CsSnS3(110) (P-1) (14.4 Å film) was studied in r2SCAN, where its surface energy γ equals 0.2 J/m2.
The (11-20) surface of LaCrAs2 (R-3m) (8.0 Å film) was studied in WC (remark: doubtful: it includes the strain energy of another functional's geometry), where its surface energy γ equals 1.2 J/m2.
CdSe(100) (Pmmn) (10.8 Å film) was studied in r2SCAN, where its surface energy γ equals 0.3 J/m2.
ordered InAs0.5Sb0.5(010) (C2/m) (10.1 Å film) was studied in LDA (remark: doubtful: it includes the strain energy of another functional's geometry), where its surface energy γ equals 0.6 J/m2.
BaRuV2O8(10-10) (P-3m1) (9.5 Å film) was studied in PBEsol, where its surface energy γ equals 1.3 J/m2.
A (010)-oriented surface of artroeite (H2PbAlO2F3) (11.6 Å film) was studied in HSE06, where its surface energy γ equals 0.5 J/m2.
The (010) surface of BaN3Cl (P21/m) (8.9 Å film) was studied in r2SCAN+SOC (remark: doubtful: it includes the strain energy of another functional's geometry), where its surface energy γ equals 0.4 J/m2.
The (100) surface of Pb5Se4Te (I4/mmm) (8.7 Å film) was studied in PET-OMat-S (machine-learned potential), where its surface energy γ equals 0.2 J/m2.